{"formula": "the reaction AlH(CH3)2* + CuCl* → AlH(CH3)2Cl* + Cu* on Al/Cu-terminated θ-CuAl2(101)", "xc": "rev-vdW-DF2", "remark": "further bonds break past the saddle", "Cu-Cl bond length in the transition state (breaking bond) [Å]": 3.10, "forming Al-Cl bond distance at the TS [Å]": 2.95, "ν_imag of the transition state (magnitude, slab frozen) [cm-1]": 45, "total net Bader charge of the adsorbed species in the TS geometry [e]": -1.87, "ΔZPE‡ (forward) [eV]": 0.00}